DFT results

compound & space group & case & theory & remark & m$_{e}$* [mₑ] \\
\hline
GeSb2S2Te2 & - & sheet, +1.6% biaxial strain in its plane & DFT (LDA) & - & 0.12 \\
ordered Na$_{0.5}$Li$_{0.5}$O & P6$_{3}$/mmc & - & DFT-PBEsol & - & 1.31 \\
ordered Sr$_{0.5}$Ba$_{0.5}$TiO$_{3}$ & P4/mmm & - & PBEsol+U & - & 0.62 \\
AsTaO4 & Pnna & - & DFT-r2SCAN & doubtful & 0.86 \\